DFT results

Within rev-vdW-DF2, the reaction COOH* → CO* + OH* on Al/Ru-terminated RuAl(110) (remark: not checked against measurements) is found to have a ΔE_rxn (species adsorbed separately) of -1.27 eV. the surface step CHCHCCHCHCHO* + O* → CHCHCCHCHCO* + OH* on the (100) face of rhodium was studied in r2SCAN+rVV10//rev-vdW-DF2 (remark: not checked against measurements), where its ΔE_rxn (species adsorbed separately) equals -0.43 eV. the elementary step cyclo[CH(O)CHCHCHCHCH]* → cyclo[CCHCHCH(O)CHCH]* + H* on the Ir(100) surface was studied in rev-vdW-DF2 (remark: not checked against measurements), where its ΔE_rxn (species adsorbed separately) equals -0.06 eV. The reaction O-H* + O-As(NMe2)2* → (O)2As(NMe2)* + HNMe2 (later ligand exchange; following O-H* + As(NMe2)3 → O-As(NMe2)2* + HNMe2; the grafted As is bonded to one O of the surface) on amorphous SiO2 surface with 4.1 OH groups per square nanometer (1.45 nm² supercell) was studied in rev-vdW-DF2//r2SCAN+rVV10 (remark: not checked against measurements; one patch of a glass that a learned potential made), where its ΔE_rxn (to separated products) equals 0.61 eV, its ΔE_rxn to the adsorbed products, prior to product desorption equals 0.28 eV and its energy of desorption of the volatile reaction product equals 0.32 eV. the reaction Cu(CF3C(O)CC(CF3)O)* → Cu* + CF3C(O)CC(CF3)O* on Al/Cu-terminated η2-CuAl(001) (axes b < c < a) was studied in RPBE//rev-vdW-DF2 (remark: this method puts whole depositions too far uphill), where its ΔE_rxn (species adsorbed separately) equals -0.29 eV. Within rev-vdW-DF2, the elementary step CH3CH2OH* → CH2CH2OH* + H* on CH2CHCHCH2-covered Ru(0001) with 2.0 preadsorbed CH2CHCHCH2 per nm² (surface cell area 1.02 nm²) (remark: not checked against measurements) is found to have a ΔE_rxn (species adsorbed separately) of -0.15 eV. the reaction CH2CHC* → CHCHC* + H* on Al-terminated Ni2Al3(10-11) was studied in r2SCAN+rVV10//rev-vdW-DF2 (remark: not checked against measurements), where its ΔE_rxn (species adsorbed separately) equals 0.02 eV.